{"formula": "rutile GeO2", "sg": "P42/mnm", "case": "Au migration by the interstitial mechanism, path: the lowest for long-range travel along one line, charge +3", "xc": "DFT (PBEsol)", "remark": "not checked against measurements", "migration energy ΔEm [eV]": 0.81, "pressure derivative of the migration barrier, dE_m/dP [Å³]": 2.5, "biaxial strain sensitivity of the activation energy for migration, (001) plane, tension positive [meV/%]": -315, "change in migration barrier per unit tensile strain, uniaxial stress along [100] [meV/%]": -78}
{"formula": "ZrC (zirconium carbide)", "sg": "No. 225", "case": "palladium hopping between interstitial positions", "xc": "optB86b-vdW on r2SCAN geometries", "remark": "not checked against measurements", "3D migration barrier [eV]": 2.10, "solution energy at the highest saddle point, relative to bulk Pd [eV]": 8.02, "E_int − E_min, with E_int for the true interstitial and E_min for the lowest-energy form, on a host site [eV]": 1.60, "diffusion barrier between interstitial sites, excluding paths that rest on a host atom's site [eV]": 0.51}
{"formula": "TaN (tantalum nitride)", "sg": "No. 189", "case": "cadmium diffusion by exchange with a vacancy, Ta-site substitutional–vacancy pair, vacancy also on the Ta site", "xc": "DFT (r2SCAN)", "remark": "not checked against measurements; activation energies built on it missed their lab check", "barrier to migration parallel to the (001) plane [eV]": 4.50, "upper bound on the migration barrier for three-dimensional diffusion [eV]": 4.97, "maximum saddle-point energy of the dopant-moving jumps, with the lowest dopant–vacancy pair as zero [eV]": 0.99}
{"formula": "diffusion of the pair of substitutional Al and a vacancy on Ni sites in bulk MnP-type NiSi", "xc": "RPBE", "remark": "not checked against measurements; a path might leave an antisite behind", "activation barrier for migration [eV]": 1.96}